According to DFT-r2SCAN, tetragonal ScAu2Sb in I4/mmm has an electronic DOS in a window of about ±0.2 eV centered on the Fermi energy of 0.375 states/eV per atom, an average vF of 7.772 10⁵ m/s, an orientationally averaged unscreened plasma frequency of 5.993 eV, an intraband plasma frequency ωp (E ∥ ab) of 5.248 eV, an ωp ∥ c of 7.257 eV and a mean ρ0 × λ over crystal directions of 12.75 10⁻¹⁶ Ω m².

At the N12 level, monoclinic Sr2PdPtH8 in C2/m shows a direction-averaged optical dielectric constant of 5.229 and a zero-frequency electronic refractive index (directional average) of 2.287.

At the DFT-PBEsol level, tetragonal TaAlC2 in P4/mmm shows an electronic DOS in a window of about ±0.2 eV centered on the Fermi energy of 0.226 states/eV per atom, an average vF of 5.098 10⁵ m/s, a modulus of rigidity (Hill average) of 178.1 GPa, a Young's modulus (Voigt–Reuss–Hill average) of 438.6 GPa, a c11 of 530.6 GPa and a c12 of 176.6 GPa.

According to PET-OMAD-S (machine-learned potential), cubic Cs2TlGaCl6 in Fm-3m has a volume of 30.5 A^3/atom.

At the HSE06+BSE level, orthorhombic CaO2 in Immm (-2.25% biaxial strain in the (100) plane) shows a binding energy of the first direct exciton of 2.136 eV.

According to DFT-r2SCAN, Cd4SSe2Te in P2/m has a formation energy per atom of -0.57 eV per atom.

At the DFT-PBEsol level, Zr4CN3 in R-3m shows a volume of 12.0 A^3/atom.

According to DFT-r2SCAN, BaSrAsSbO6 in Cm has a static εr of 38.6.